Pd3Au3Al2 (P-62m) was studied in r²SCAN, where its zz component of the Pd electric-field-gradient tensor in its principal axis system equals 8.69 ×10²¹ V/m², its asymmetry parameter η of the Pd EFG tensor equals 0.22, its size of the Pd NMR quadrupolar coupling CQ equals 139 MHz, its maximum palladium nuclear quadrupole resonance (NQR) frequency equals 41.2 MHz, its zz component of the Al electric-field-gradient tensor in its principal axis system equals 1.26 ×10²¹ V/m² and its asymmetry parameter η of the Al EFG tensor equals 0.00.

Within r2SCAN+rVV10, RhGeTe3 (R-3) is found to have a zz component of the Te electric-field-gradient tensor in its principal axis system of 36.1 ×10²¹ V/m² and an asymmetry parameter η of the Te EFG tensor of 0.48.

Within r2SCAN+rVV10, UO2Br2·3H2O (P21/c) is found to have a zz component of the U electric-field-gradient tensor in its principal axis system of 91.0 ×10²¹ V/m² and an asymmetry parameter η of the U EFG tensor of 0.16.

Within r2SCAN+U, CuMg30CrO32 (P4/mmm) is found to have a zz component of the Cu electric-field-gradient tensor in its principal axis system of 5.61 ×10²¹ V/m², an asymmetry parameter η of the Cu EFG tensor of 0.00, a size of the Cu NMR quadrupolar coupling CQ of 29.9 MHz, a maximum copper nuclear quadrupole resonance (NQR) frequency of 14.9 MHz, a zz component of the Cr electric-field-gradient tensor in its principal axis system of -5.61 ×10²¹ V/m² and an asymmetry parameter η of the Cr EFG tensor of 0.00.

Within r²SCAN, Ta7Nb2Rh2 (P-1) is found to have a zz component of the Nb electric-field-gradient tensor in its principal axis system of -4.52 ×10²¹ V/m², an asymmetry parameter η of the Nb EFG tensor of 0.18, a size of the Nb NMR quadrupolar coupling CQ of 35.0 MHz, a maximum niobium nuclear quadrupole resonance (NQR) frequency of 5.81 MHz, a zz component of the Rh electric-field-gradient tensor in its principal axis system of -1.36 ×10²¹ V/m² and an asymmetry parameter η of the Rh EFG tensor of 0.83.

Within r²SCAN, RbTl2GaF6 (P21/c) is found to have a zz component of the Rb electric-field-gradient tensor in its principal axis system of -5.54 ×10²¹ V/m², an asymmetry parameter η of the Rb EFG tensor of 0.32, a size of the Rb NMR quadrupolar coupling CQ of 17.9 MHz, a maximum rubidium nuclear quadrupole resonance (NQR) frequency of 9.09 MHz, a zz component of the Tl electric-field-gradient tensor in its principal axis system of -4.61 ×10²¹ V/m² and an asymmetry parameter η of the Tl EFG tensor of 0.75.

Ti2MoTc3 (P4/mmm) was studied in r²SCAN, where its zz component of the Ti electric-field-gradient tensor in its principal axis system equals 0.34 ×10²¹ V/m², its asymmetry parameter η of the Ti EFG tensor equals 0.00, its size of the Ti NMR quadrupolar coupling CQ equals 2.06 MHz, its maximum titanium nuclear quadrupole resonance (NQR) frequency equals 0.441 MHz, its zz component of the Mo electric-field-gradient tensor in its principal axis system equals -0.68 ×10²¹ V/m² and its asymmetry parameter η of the Mo EFG tensor equals 0.00.

Ta4GeC2P (P-6m2) was studied in r²SCAN, where its zz component of the Ge electric-field-gradient tensor in its principal axis system equals -9.20 ×10²¹ V/m², its asymmetry parameter η of the Ge EFG tensor equals 0.00, its size of the Ge NMR quadrupolar coupling CQ equals 43.6 MHz, its maximum germanium nuclear quadrupole resonance (NQR) frequency equals 7.26 MHz, its zz component of the C electric-field-gradient tensor in its principal axis system equals 0.16 ×10²¹ V/m² and its asymmetry parameter η of the C EFG tensor equals 0.00.

Within r²SCAN, Ni2Zr3B2N3 (I4/mmm) is found to have a zz component of the Ni electric-field-gradient tensor in its principal axis system of -1.32 ×10²¹ V/m², an asymmetry parameter η of the Ni EFG tensor of 0.00, a size of the Ni NMR quadrupolar coupling CQ of 5.16 MHz, a maximum nickel nuclear quadrupole resonance (NQR) frequency of 2.58 MHz, a zz component of the B electric-field-gradient tensor in its principal axis system of -0.66 ×10²¹ V/m² and an asymmetry parameter η of the B EFG tensor of 0.00.

Within r2SCAN+rVV10, C18H28Br2O2 (P-1) is found to have a zz component of the O electric-field-gradient tensor in its principal axis system of 17.3 ×10²¹ V/m², an asymmetry parameter η of the O EFG tensor of 0.71, a size of the O NMR quadrupolar coupling CQ of 10.7 MHz, a maximum oxygen nuclear quadrupole resonance (NQR) frequency of 2.96 MHz, a zz component of the Br electric-field-gradient tensor in its principal axis system of 76.0 ×10²¹ V/m² and an asymmetry parameter η of the Br EFG tensor of 0.13.

LaRhPO (P4/nmm) was studied in r²SCAN, where its zz component of the La electric-field-gradient tensor in its principal axis system equals 3.87 ×10²¹ V/m², its asymmetry parameter η of the La EFG tensor equals 0.00, its size of the La NMR quadrupolar coupling CQ equals 19.3 MHz, its maximum lanthanum nuclear quadrupole resonance (NQR) frequency equals 4.13 MHz, its zz component of the Rh electric-field-gradient tensor in its principal axis system equals 0.84 ×10²¹ V/m² and its asymmetry parameter η of the Rh EFG tensor equals 0.00.

Within r²SCAN, La2MgGe2 (P4/mbm) is found to have a zz component of the La electric-field-gradient tensor in its principal axis system of 7.52 ×10²¹ V/m², an asymmetry parameter η of the La EFG tensor of 0.45, a size of the La NMR quadrupolar coupling CQ of 37.5 MHz, a maximum lanthanum nuclear quadrupole resonance (NQR) frequency of 7.86 MHz, a zz component of the Mg electric-field-gradient tensor in its principal axis system of -0.26 ×10²¹ V/m² and an asymmetry parameter η of the Mg EFG tensor of 0.00.

Within r²SCAN, CaMg13 (Fm-3c) is found to have a zz component of the Ca electric-field-gradient tensor in its principal axis system of 0.00 ×10²¹ V/m².

Within r2SCAN+rVV10, KBa2AcS4 (P2/m) is found to have a zz component of the K electric-field-gradient tensor in its principal axis system of -0.55 ×10²¹ V/m², an asymmetry parameter η of the K EFG tensor of 0.90, a size of the K NMR quadrupolar coupling CQ of 0.808 MHz, a maximum potassium nuclear quadrupole resonance (NQR) frequency of 0.456 MHz, a zz component of the Ac electric-field-gradient tensor in its principal axis system of -13.8 ×10²¹ V/m² and an asymmetry parameter η of the Ac EFG tensor of 0.67.

Ca3AgGa3Sn2 (P-62m) was studied in r²SCAN, where its zz component of the Ca electric-field-gradient tensor in its principal axis system equals -1.16 ×10²¹ V/m², its asymmetry parameter η of the Ca EFG tensor equals 0.68, its size of the Ca NMR quadrupolar coupling CQ equals 1.14 MHz, its maximum calcium nuclear quadrupole resonance (NQR) frequency equals 0.233 MHz, its zz component of the Ag electric-field-gradient tensor in its principal axis system equals -3.65 ×10²¹ V/m² and its asymmetry parameter η of the Ag EFG tensor equals 0.00.

Na2IrAgH6 (P-3m1) was studied in r²SCAN, where its zz component of the Na electric-field-gradient tensor in its principal axis system equals 1.35 ×10²¹ V/m², its asymmetry parameter η of the Na EFG tensor equals 0.00, its size of the Na NMR quadrupolar coupling CQ equals 3.40 MHz, its maximum sodium nuclear quadrupole resonance (NQR) frequency equals 1.70 MHz, its zz component of the Ag electric-field-gradient tensor in its principal axis system equals -22.2 ×10²¹ V/m² and its asymmetry parameter η of the Ag EFG tensor equals 0.00.